Calculated properties

PET-OMat-S+D3(BJ) (machine-learned potential) gives a neutral selenium antisite on the tellurium site (SeTe) in hexagonal WSeTe (No. 187) (24-atom supercell, referenced to the pure elements) a formation energy E_f of -0.75 eV.